Calculated properties

At the MVS level, Co2AuSn (space group P4/mmm) (+2% biaxial strain in the (100) plane) shows a magnetization M of 0.67 μ_B/atom.
At the DFT-HSE06 level, Pr₂Zr₂O₅S₂ (space group I4/mmm) (7.5 GPa) shows a magnetization M of 0.36 μ_B/atom.
According to HISS, Rh4Au2Ni5 (space group P-1) has a magnetization M of 0.85 μ_B/atom.
At the PBEsol+SOC level, CaAu3Ni2 (space group P6/mmm) shows a magnetization M of 0.05 μ_B/atom.
Measurements on unstrained Co0.25Ni0.75 (alloy, Fm-3m) find a saturation moment per atom of 0.89 μB. At the MS-B86bl level, Ni₃Co (space group P6₃/mmc) ((0001) plane strained biaxially by +2.4%, remaining dimensions unchanged) (remark: doubtful: the cells may be in different spin or electronic states, so their differences needn't come from the stated change) shows a magnetization M of 1.01 μ_B/atom.
At the DFT-HSE06 level, ZrTi₄Co (space group P4/mmm) shows a magnetization M of 0.06 μ_B/atom.
According to DFT-PBEsol, Co3Ge2 (space group P4/mmm) has a magnetization M of 0.58 μ_B/atom.
According to DFT-PBEsol, FePd₅ (space group Cmmm) has a magnetization M of 0.81 μ_B/atom.